Q: What does r2SCAN+rVV10 give for C10H18FN7STe (P-1, No. 2)?
A: The number of 2p electrons per carbon atom in filled states is 2.8, the carbon 2p band centre (filled states only, valence band top at zero) is -5.26 eV, the number of 1s electrons per hydrogen atom in filled states is 0.7, the hydrogen 1s band centre (filled states only, valence band top at zero) is -5.32 eV, the number of 2p electrons per nitrogen atom in filled states is 3.5 and the nitrogen 2p band centre (filled states only, valence band top at zero) is -3.73 eV.

Task: estimate the DFT (r2SCAN) result for Au2 Hf3 Pt1 Zn3 (P-62m, No. 189).
Answer: cell volume per atom 17.6 Å3/atom

Q: What does DFT (r2SCAN) give for Zr4Ir2In5 (P2/m)?
A: The density of states at the Fermi level with spin-orbit coupling is 0.37 per eV per atom.

Task: estimate the DFT (r2SCAN) result for Ga1 Mg6 Sn5 (P2/m, No. 10).
Answer: shear modulus G 11.0 GPa, Young's modulus 30.9 GPa, Poisson ratio 0.40, crystal density 4.94 g/cm³, bulk modulus B 51.2 GPa and universal anisotropy factor AU 2.3

Task: estimate the DFT (r2SCAN) result for Ag2SeCl (P21/c).
Answer: cell volume per atom 22.4 Å3/atom

Q: What does DFT (r2SCAN) give for Ca1 In5 Ir1 (P4/mmm, No. 123)?
A: The intensity reflection coefficient at 450 nm is 62 %, the intensity reflection coefficient at 550 nm is 61 %, the intensity reflection coefficient at 633 nm is 64 % and the intensity reflection coefficient at 650 nm is 64 %.

Q: What does DFT (r2SCAN) give for C1 Ga4 N3 Zr8 (P-3m1, No. 164)?
A: The cell volume per atom is 16.3 Å3/atom.

Q: What does DFT (r2SCAN) give for Ru1 Ta15 (Pm-3m, No. 221)?
A: The cell volume per atom is 17.7 Å3/atom.